formula  space group  case  functional  remark  electron affinity [eV]
BiSbTe3  -  2D slab  r²SCAN  -  4.33
Sn2PtS5Se  Cm  2D slab, 1-layer slab  HISS  doubtful  4.49
Al2NP  Cm  (010)-oriented surface, 8.7-Å-thick slab  LDA  -  4.25
InGaSb2  Pmc21  (110) surface, 15.4 Å film  r²SCAN  -  3.92